formula & symmetry & system & functional & remark & result \\
\hline
Ga2O3 & C2/m, #12 & β-gallia-type structure, axes b < c < a, β = 104°, in tension along [010], other stresses relaxed & r2SCAN & past the first instability in r2SCAN & distance between the Ga-O neighbours that the load stretches most (at 10% tensile strain) 2.235 Å; distance between the Ga-O neighbours that the load stretches most (at 12.5% tensile strain) 2.286 Å; distance between the Ga-O neighbours that the load stretches most (at 15% tensile strain) 2.342 Å; distance between the Ga-O neighbours that the load stretches most (at 17.5% tensile strain) 2.416 Å; distance between the Ga-O neighbours that the load stretches most (at 18.8% tensile strain) 2.452 Å; distance between the Ga-O neighbours that the load stretches most (at 20% tensile strain) 2.492 Å \\
wurtzite Al0.75Sc0.25N alloyed with Be at 4.17% of the metal sites and O at 4.17% of the non-metal sites & - & stress-free, one quasi-random Al34Sc12Be2N46O2 cell & HSE06 & not checked against measurements & lattice constant a 3.222 Å; lattice constant c 4.965 Å \\
amorphous SiO2 surface with an OH density of 4.1 nm⁻² & - & reaction O-H* + Ru(EtCp)2 → O-Ru(EtCp)* + EtCpH (Ru(EtCp)2 = bis(ethylcyclopentadienyl)ruthenium) at a full inhibitor layer of butylphosphonic acid (bound by BuPO3H2 + OH* → PC4H10O3* + H2O; 3.4 per nm²), 1.45 nm² cell, gas at 10 Pa & transition-state theory on r²SCAN+rVV10 & not checked against measurements; from a constrained structure, not a true saddle; one patch of a glass that a learned potential made; the slab has a lower form; with estimated vibrations & log10 of the prefactor of the reaction from the adsorbed state in s⁻¹ (250 °C) 11.1; log10 of the rate constant of the reaction from the adsorbed state in s⁻¹ (250 °C) -63.5 \\
TiAl & P4/mmm, #123 & freestanding nanowire (growth direction [110], diameter 0.47 nm), indices of the four-atom cell, 3 atoms per repeat, as Al2Ti, 300 K, current along the wire & RPBE on rescaled r²SCAN geometries & not checked against measurements; the relaxation wasn't fully converged & ballistic conductance (Fermi level shifted by -0.2 eV) 2.93 G₀; ballistic conductance (Fermi level shifted by -0.1 eV) 2.53 G₀; ballistic conductance (Fermi level shifted by +0.1 eV) 3.22 G₀; ballistic conductance (Fermi level shifted by +0.2 eV) 3.50 G₀ \\
amorphous In-Ga-Zn-O (In:Ga:Zn = 2:1:2) & - & O atom (bonded to 2 In, 1 Ga and 1 Zn at 1.88 to 2.29 Å), defect-free, quenched sample 4 & HSE06 on r²SCAN geometries & such values missed their lab check; a learned potential made the glass & quadrupole coupling C_Q of ¹⁷O 2.35 MHz \\
ferroelectric orthorhombic HfO2 & - & Ti_Hf center, in its lowest form at each charge & r2SCAN & the supercell may bias an open shell's anisotropy; not checked against measurements & slope of the formation energy with tensile biaxial strain in the (001) plane (charge -2, Fermi level at the valence band top) -40 meV/%; slope of the formation energy with tensile strain under uniaxial stress along [100] (charge -2, Fermi level at the valence band top) 32 meV/% \\
magnesium and hafnium co-doped zinc blende GaN, 25 at.% Mg and 25 at.% Hf on the cation sublattice & - & stress-free, one quasi-random Ga24Mg12Hf12N48 cell & r²SCAN+rVV10 & - & effective coordination number of Ga 3.9; mean bond length of Ga 1.963 Å; effective coordination number of Hf 4.0; mean bond length of Hf 2.042 Å; effective coordination number of Mg 3.9; mean bond length of Mg 2.074 Å \\
gas-phase insertion reaction of SiF2 with NbBr5 giving Nb(SiBrF2)Br4 & - & - & r²SCAN-D4//ωB97X-D3(BJ) & the same calculation in ωB97M-V missed its lab check on transition metals' reaction enthalpies & reaction enthalpy at 298 K -141.5 kJ/mol \\
unsupported (010) nanosheet comprising 6 cationic layers of antipolar Pbca-ZrO2 & - & indexed on a 10.1 × 5.3 × 5.1 Å cell, at -3% biaxial strain, bare & r²SCAN+rVV10 & not checked against measurements & mean bond length in cation layer 1 (counted from the surface, mean of both faces) 2.042 Å; mean bond length in cation layer 2 (counted from the surface, mean of both faces) 2.118 Å; mean bond length in cation layer 3 (counted from the surface, mean of both faces) 2.132 Å \\
amorphous SiO2 containing one OH for every six silicon atoms (simulated as Si36O75H6) & - & reaction Si-O + HF → Si-F + H-O of one molecule with one Si-O bond, at one 1.62 Å bond picked as typical, with the attacked Si bonded to 4 O, and the leaving O to 2 Si at an angle of 142° to the bond & rev-vdW-DF2 on r²SCAN+rVV10 geometries & barely checked against measurements; the glass is a bond-switching model; probably about 0.2 eV too low, to judge by coupled cluster on molecules & transition-state energy (relative to the free gas and the empty glass) 0.88 eV; activation barrier (from the molecule's lowest state beside the bond) 1.38 eV \\
amorphous In-Ga-Zn-O (In:Ga:Zn = 3:1:2) & - & O atom (bonded to 1 In, 1 Ga and 2 Zn; 2.99 Å from the defect) at an O vacancy holding one H (charge +1; as H on metal; the missing O was bonded to 2 In and 2 Zn; nearest metals Zn at 1.9 Å, In at 2.1 Å, In at 2.9 Å, Zn at 3.1 Å and Ga at 3.1 Å) & HSE06 on r²SCAN geometries & such values missed their lab check; a learned potential made the glass & quadrupole coupling C_Q of ¹⁷O 3.01 MHz \\
the gas-phase reaction SbMe2(NH2) → SbMe2 + NH2 & - & - & CCSD(T)//PBE0-D3(BJ) & not checked against measurements & bond dissociation enthalpy at 298 K 273.3 kJ/mol \\